Computed values

| crystal | space group | case | functional | remark | result |
|---|---|---|---|---|---|
| gaseous Sn(OH)(dmamp) | - | name: (1-dimethylamino-2-methyl-2-propoxo)(hydroxo)tin | binary-encounter-Bethe (BEB) theory on G0W0 levels//ωB97X-D3(BJ) | not checked against measurements | Maxwellian electron-impact ionization rate coefficient at T_e = 2 eV 8.5e-16 m³/s; Maxwellian electron-impact ionization rate coefficient at T_e = 3 eV 6.2e-15 m³/s; Maxwellian electron-impact ionization rate coefficient at T_e = 5 eV 3.8e-14 m³/s; Maxwellian electron-impact ionization rate coefficient at T_e = 10 eV 1.9e-13 m³/s |
| adsorbate-free Ni (111) facet | - | surface Ni atom (bonded to 9 Ni, and to N of the adsorbate; 0.1 Å above the adsorbate-free surface's top heavy atom; one of 3 alike) beside the adsorbed product of the step Ti(NMe2)4 → Ti(NMe2)3* + NMe2*, areal coverage of 1.20 per square nanometer | r2SCAN ΔSCF on r2SCAN+rVV10 geometries | its lab check passed, but had no case like this; its calibration, in a metal, may not carry over; the product may have lower forms; about the mean of a spin-split line | Ni 2p3/2 binding energy (referenced to the Fermi level, calibrated to one measured line) 852.22 eV |
| wurtzite GaN | P63mc | As on N's site next to Mn on Ga's site, charge -1, spin 5/2, about C3v symmetry, nucleus: Ga with 4 N at 1.96 to 1.98 Å, 5.66 Å from the atom with the most spin | PBEsol on HSE06 geometries | - | C_Q(⁶⁹Ga) 8.52 MHz; Voronoi spin population of the atom 0.007 electrons |
| InAl3P4 | P-43m | interstitial W, an ordered alloy | r2SCAN | - | QTAIM charge of the W atom with the defect in the +3 charge state 0.74 e; QTAIM charge of the W atom with the defect in the +2 charge state 0.44 e; QTAIM charge of the W atom with the defect in the +1 charge state 0.11 e; QTAIM charge of the W atom with the defect in the 0 charge state -0.16 e |
| the aqueous cleavage of the Si-O bond of SiH2(GeH3)-OH (a cluster model of SiGe) by HF | - | 3 further explicit waters, etchant at 1 mol/L, associative path | LC-ωPBE-D3(BJ)/SMD//B3LYP-D4 | this method missed its lab check; in ωB97M-V/SMD it lies below a neighboring minimum, so is no barrier from that side | Gibbs activation energy ΔG‡ of TS1 measured from the separate reactants (2 H transfers with formation of the Si-F bond, 25 °C) 53.4 kJ/mol; ΔG(separated reactants → TS2) at 25 °C with 2 H transfers in TS2 48.9 kJ/mol |
| reaction SiH₃N(CH₃)₂* → N(CH₃)₂* + SiH₃* on Si-terminated tetragonal WSi₂(112) precovered with 9.6 CO per nm² | - | in-plane cell area 1.24 nm² | optB88-vdW//rev-vdW-DF2 | the same calculation in rev-vdW-DF2 missed its lab check on clean surfaces' barriers; the layer has a lower arrangement that the search missed; the surface itself rearranges; counts from the reactant's rearranged layer; the top may be too high, as its layer is in a higher form than the reactant's; the search may have missed a lower arrangement of the layer; may include a further rebuilding of the surface; the layer is metastable; it binds differently on the clean surface | transition-state destabilisation relative to the clean surface, both energies referenced to the gas (positive = less stable) 1.19 eV |
| diniobium nitride (Nb₂N) | P3̄1m, no. 162 | F bound to the N vacancy, most stable of the nonequivalent N vacancy sites | r2SCAN | not checked against measurements | log10 of the vacancy concentration per host atom required to trap 50% of the F at 100 °C -14.1; log10 of the vacancy concentration per host atom required to trap 50% of the F at 400 °C -8.2; log10 of the vacancy concentration per host atom required to trap 50% of the F at 800 °C -5.4 |
| MgF2(110) | - | reaction Mg* + F* + iPrOH(g) → Mg(OiPr)* + HF(g) at a top Mg atom (originally bonded to 5 F), 1.58 nm² cell | rev-vdW-DF2//r2SCAN+rVV10 | not checked against measurements | ligand uptake energy (negative = exothermic) 0.41 eV |
| step MoI* → Mo* + I* on the Si-terminated Mo₃Si(110) surface with a Si precoverage of 11.8 nm⁻² | - | in-plane cell area 1.35 nm² | optB88-vdW//rev-vdW-DF2 | the same calculation in rev-vdW-DF2 missed its lab check on clean surfaces' barriers; the barrier may be too high, as the path starts above the reactants' lowest state; the surface itself rearranges | transition-state destabilisation relative to the clean surface, both energies referenced to the gas (positive = less stable) -0.62 eV |
| amorphous indium gallium oxide with an atomic In:Ga ratio of 1:5 | - | Ga atom (bonded to 5 O; 3.45 Å from the defect) at interstitial H (charge -1; as H on metal; nearest metals Ga at 1.5 Å, Ga at 2.6 Å, Ga at 2.7 Å, In at 2.8 Å and Ga at 3.1 Å) | r2SCAN | not checked against measurements; a learned potential made the glass; usually not the lowest form at this charge; includes a lasting rearrangement of the glass; without the cell's charged background, about 0.2 eV higher per unit of positive charge; with the core hole its sign may differ | initial-state Ga 1s core-level binding energy shift relative to the Ga average in the defect-free film -0.62 eV; Ga 1s binding energy shift without final-state effects, relative to the same atom in the absence of the defect -0.11 eV |
| wurtzite aluminum nitride | P6₃mc, no. 186 | Hᵢ–Hf_Al center, charge +1, spin 1/2, about Cs symmetry, nucleus: Al with 4 N at 1.88 to 1.90 Å, 3.91 Å from the atom with the most spin, mean of 2 alike | DD-PBE0 on HSE06 geometries | this charge is never the stable one; the isotropic part lacks core polarization | a_iso(²⁷Al) 25.6 MHz; axial part b of the aluminum-27 hyperfine interaction (A∥ = A_iso + 2b) 3.18 MHz |
| amorphous indium gallium oxide with an atomic In:Ga ratio of 1:2 | - | In atom (bonded to 6 O; to 7 O without the defect; 2.32 Å from the defect) at an O vacancy (charge 0; the missing O was bonded to 3 In and 1 Ga; nearest metals In at 1.7 Å, Ga at 2.1 Å, In at 2.3 Å, In at 2.4 Å and Ga at 3.0 Å) | HSE06 on r2SCAN geometries | such values missed their lab check, which had only other elements; a learned potential made the glass | ¹¹⁵In nuclear quadrupole coupling constant (C_Q) 128 MHz |
| O interstitial (O_i) near the interface, m-HfO₂(001) on a-SiO₂ | - | 0.1 Å from interface 2 in a-SiO₂, bonded to 2 Si for q = 0 and to 2 Si for q = -2 | TASK | one site in one model; includes a wider rearrangement of the stack; the defect moves or rebonds away from this site; its depth differs with its charge; the same calculation in HSE06 missed its lab check | Hubbard U of the defect level, U_eff, with q = -1 as the middle charge state -1.45 eV |
| HfO₂(1̄11) (monoclinic, hydroxylated, 2.3 terminal OH + 2.3 bridging OH + 2.3 H₂O per nm²) | - | Zr atom (in C6H18N3Zr; bonded to 3 N, and to 2 O of the surface) of the adsorbed product of the step O-H* + Zr(NMe2)4 → O-Zr(NMe2)3* + HNMe2, areal coverage of 0.76 per square nanometer | PBEsol ΔSCF on r2SCAN+rVV10 geometries | not checked against measurements; the product may have lower forms; less sure for a transition metal in a compound | Zr 3d5/2 chemical shift relative to Zr bonded to 4 N in gaseous Zr(N(CH3)2)4 0.65 eV |
| (100)-oriented TiN with 5.6 × 10¹⁴ hydrogen atoms/cm² added to its bare surface | - | recoil ejection of TiH from the surface, single trajectory, E_recoil = 9.044 eV, TiH with its bridging ligands kicked collectively along the outward normal, 4 Ti–N + 3 H–Ti bonds to the surface, Ti depth 2.37 Å below the top atom, cell area 0.71 nm², 0 K | r2SCAN molecular dynamics | - | PE gain (t = 8.8 fs) 1.20 eV; PE gain (t = 19.3 fs) 2.35 eV; PE gain (t = 29.8 fs) 3.70 eV; PE gain (t = 41.78 fs) 5.27 eV; PE gain (t = 57.89 fs) 6.29 eV; PE gain (t = 77.25 fs) 7.01 eV |
| gas-phase ion-pair formation e⁻ + P(OH)(OiPr)2 → P(OiPr)2⁺ + OH⁻ + e⁻ | - | - | r2SCAN-D4//ωB97X-D3(BJ) | not checked against measurements | 0 K thermochemical threshold energy 8.73 eV |
| a-In–Ga–Zn–O with cation ratio In:Ga:Zn = 1:4:1 | - | Zn atom (neighbours O at 1.92, 1.98 and 2.03 Å; nearest metal Ga at 2.62 Å; 2.28 Å from the defect) at an O vacancy holding one H (charge 0; as H on metal; the missing O was bonded to 1 In, 1 Ga and 1 Zn; nearest metals Zn at 2.3 Å, Ga at 2.4 Å, In at 2.6 Å, Ga at 2.9 Å and Zn at 3.1 Å) | LAK on r2SCAN geometries | not checked against measurements; a learned potential made the glass; the isotropic part lacks core polarization; this form is never the stable one in HSE06 | Fermi contact term a_iso for ⁶⁷Zn 198 MHz; smallest-magnitude principal value of the ⁶⁷Zn hyperfine tensor 187 MHz; intermediate-magnitude principal value of the ⁶⁷Zn hyperfine tensor 190 MHz; largest-magnitude principal value of the ⁶⁷Zn hyperfine tensor 218 MHz |
| reaction Cu(P(CH3)3)(Cp)* → Cu(P(CH3)3)* + (Cp)* on Al/Cu-terminated θ-CuAl2(101) | - | - | harmonic transition-state theory on RPBE//rev-vdW-DF2 | the saddle has no imaginary mode on a rigid slab | log10 of the reverse rate constant in s⁻¹ at 300 °C, per site at unit coverages 4.1; log₁₀ of the surface reaction probability per collision from the gas phase at 300 °C -4.0 |
| a-In–Ga–Zn–O with cation ratio In:Ga:Zn = 2:3:1 | - | O atom (of a hydroxyl; neighbours Ga at 1.91 Å (which has 5 O), In at 2.37 Å (6 O); H at 0.974 Å; 0.97 Å from the defect) at interstitial H (charge +1; as a hydroxyl; nearest metals Ga at 2.3 Å, Ga at 2.6 Å, In at 2.6 Å, In at 3.0 Å and Ga at 3.0 Å) | HSE06 ΔSCF on r2SCAN geometries | a learned potential made the glass; without the cell's charged background, about 0.2 eV higher per unit of positive charge | O 1s core-level shift (CLS) from the mean O binding energy in the pristine film 1.14 eV |
| the reaction Al(CH3)2Cl* → Al(CH3)2* + Cl* on Al/Rh-terminated RhAl(110) precovered with 15.8 Al per nm² | - | 1.01 nm² cell | r2SCAN+rVV10//rev-vdW-DF2 | the same calculation in rev-vdW-DF2 missed its lab check on clean surfaces' barriers; the surface itself rearranges | energy barrier for the surface reaction from the adsorbed initial state 0.30 eV; E_TS relative to the gas-phase reactant -1.01 eV; transition-state destabilisation relative to the clean surface, both energies referenced to the gas (positive = less stable) 0.82 eV |
| amorphous indium gallium oxide with an atomic In:Ga ratio of 2:1 | - | In atom (bonded to 6 O; 3.92 Å from the defect) at interstitial H (charge -1; as H on metal; nearest metals In at 1.8 Å, Ga at 2.5 Å, Ga at 2.8 Å, Ga at 2.9 Å and Ga at 3.0 Å) | r2SCAN | such values missed their lab check, which had only other elements; a learned potential made the glass; usually not the lowest form at this charge; includes a lasting rearrangement of the glass | ¹¹⁵In nuclear quadrupole coupling constant (C_Q) -185 MHz; asymmetry parameter η of the electric field gradient tensor 0.76 |
| hydroxylated α-Al2O3(1-102), with 4.1 terminal OH and 4.1 bridging OH per nm² | - | Al atom (in C2H6Al; bonded to 2 C, and to 2 O of the surface) of reacted AlMe3 (split into C2H6Al (on Al and O) and CH3 (on Al)), coverage 0.82 per nm² | r2SCAN+rVV10 | other products may be lower | smallest bonded Al–C distance 1.95 Å; longest Al–C bond length 2.02 Å; minimum Al–O bond distance to the substrate 1.83 Å; longest Al–O(surf) bond length 1.87 Å; height relative to the topmost heavy atom of the surface before adsorption 0.3 Å |
| HF-induced Si–H bond breaking in the SiGe model cluster SiH(GeH₃)(OH)–H in water | - | associative pathway, 3 additional explicit waters, etchant concentration 1 mol/L | ωB97M-V/SMD//B3LYP-D4 | this method missed its lab check; the change with temperature is unreliable | activation free energy at 80 °C (largest rise from the reactants or any earlier minimum) 77.4 kJ/mol; log₁₀(k_TST/s⁻¹) per bond (80 °C, [etchant] = 1 M) 1.4 |
| Ga vacancy near the GaAs(110)/HfO₂ interface | - | depth 1.1 Å into GaAs from interface 2 (bottom GaAs(110)/HfO₂ interface), bonded to 3 As and 1 O | HSE06 | one site in one model; the defect moves or rebonds away from this site; this method missed its lab check | (0/-1) charge transition level above the VBM of GaAs 0.08 eV; E_c − E(0/-1), GaAs 1.17 eV; (0/-1) charge transition level above the a-HfO₂ VBM 3.19 eV; separation between the amorphous HfO₂ conduction-band edge and the 0/-1 trap level, E_C − E_t 2.37 eV |
| elementary step HCOOH* → COOH* + H* on EtCp-covered Ir(211) (1.6 EtCp nm⁻²) | - | in-plane cell area 1.82 nm² | harmonic transition-state theory on r2SCAN+rVV10//rev-vdW-DF2 | the same calculation in rev-vdW-DF2 missed its lab check on clean surfaces' barriers; any barrier to entering the layer is left out | log10 γ (reaction probability per gas-phase collision with the surface, no blocking by the layer, 300 °C) 0.0 |
| bare C54-TiSi2(001) | - | Si atom (in C3H9Si; bonded to 3 C, and to Si and Ti of the surface) of reacted SiMe3(OMe) (split into C3H9Si (on Si and Ti) and CH3O (on Ti)), coverage 0.64 per nm² | r2SCAN ΔSCF on r2SCAN+rVV10 geometries | not checked against measurements; the thin slab distorts; the surface is metastable, as it has a lower form; other products may be lower | core-level Si 2p3/2 binding-energy shift (relative to Si bonded to O and 3 C in gaseous SiMe3(OMe), after adding the adsorbate-free surface's work function) -2.46 eV; initial-state part of the Si 2p3/2 shift (relative to Si bonded to O and 3 C in gaseous SiMe3(OMe), after adding the adsorbate-free surface's work function) 0.42 eV; final-state (screening) part of the Si 2p3/2 shift (relative to Si bonded to O and 3 C in gaseous SiMe3(OMe), after adding the adsorbate-free surface's work function) -2.88 eV |
| indium gallium zinc oxide (ZnInGaO₄) | R3m, no. 160 | Sr_In, ordered structure, -1 charge state | r2SCAN | - | off-centre shift of strontium relative to the lattice site 0.00 Å |
| oxidation of the Si–Ge bond in SiGe (modeled by the cluster Si(GeH₃)₂(OH)-GeH₃) by H₂O₂ combined with HCl in aqueous solution | - | 3 extra waters included explicitly, relative to the preassociated etchant at 1 M, multistep oxidation path | r2SCAN-D4/SMD//B3LYP-D4 | this method missed its lab check; the change with temperature is unreliable; a structure keeps a stray imaginary mode; ωB97M-V's barriers for Ge and SiGe are far above those from measured etch rates | lg(k/s⁻¹) per bond from Eyring theory at 80 °C and c(preassociated etchant) = 1 mol/L 0.1 |
| ring fragment cyclo[CH₂CH₂CH₂CH₂CH] adsorbed on the Al-terminated NiAl(100) facet | - | - | rev-vdW-DF2 | - | net Bader charge of the adsorbate -0.80 e; work function change upon adsorption at one adsorbate per 1.0 nm² -0.36 eV; upper end of the adsorbate's harmonic vibrational spectrum 2995 1/cm |
| H₃PO₄-assisted hydrolysis of the Si–Si bond in the silicon cluster model SiH₂F-SiH₃ in aqueous solution | - | associative pathway, 3 additional explicit waters, etchant concentration 1 mol/L | LC-ωPBE-D3(BJ)/SMD//B3LYP-D4 | this method missed its lab check | free energy of the pre-reaction complex with respect to the isolated reactants at 25 °C 25.3 kJ/mol; G(TS1) − G(separated reactants) for Si–O bond formation with H transfer at 25 °C 93.6 kJ/mol; Gibbs free energy of the first intermediate (adduct) relative to the separated reactants at 25 °C 66.2 kJ/mol; ΔG of the second intermediate vs. separated reactants (bond broken, new group bound to the center, 25 °C) 106.0 kJ/mol; G(product complex) − G(separated reactants) at 25 °C -75.9 kJ/mol |
| zinc-blende Si₀.₅Ge₀.₅ | - | Nb_Si, an ordered alloy, charge 0, spin 1/2, about D2d symmetry, nucleus: Ge with 3 Si at 2.39 to 2.40 Å and 1 Nb at 2.54 Å, 2.54 Å from the atom with the most spin, mean of 4 alike | PBEsol on HSE06 geometries | - | Voronoi spin population of the atom 0.017 electrons |
| initially clean Si(100)-p(2×2) buckled-dimer surface with F at a coverage of 13.5 × 10¹⁴ cm⁻² | - | one impact of a neutral 50 eV Ar atom, incident at 55° from the normal, on a line that passes 1.98 Å from F 1.0 Å above the top and 0.81 Å from F 0.9 Å above the top, slab at 0 K | PBEsol on r2SCAN geometries | not checked against measurements; the slab is thin for this impact; one trajectory, not a mean | E(relaxed slab) + E(departed species at rest) − E(initial slab) − E(free projectile) 6.73 eV |